Computed values

- MoVPt2Se8 (molybdenum vanadium platinum selenide) in #3, two-dimensional crystal, 1-layer slab: HSE (remark: doubtful: this k-mesh is coarse for a metal) IP 5.57 eV
- Zn3Hg3Se4Te2 in Cm: HSE (remark: doubtful: it includes the strain energy of another functional's geometry) E_mix (ref. Hg3Se2Te and Zn3Se2Te, both P31m) 18.06 meV/atom
- Zr4InN in P2/m, neutral Zr interstitial, 24-atom cell: HSE (remark: doubtful: the average over energy may be far from the value at the Fermi level itself, and can even change the other way) density of states N(E) averaged over approximately E_F ± 0.4 eV 0.554 states/eV per atom
- Mo2CrPtN in P4/mmm, neutral Cr vacancy, 30-atom cell: SOGGA11 density of states N(E) averaged over approximately E_F ± 0.4 eV 0.978 states/eV per atom, spin polarization around the Fermi energy 0.00 %, total magnetization of the cell 3.839 μB, maximum site-projected spin moment 1.369 μB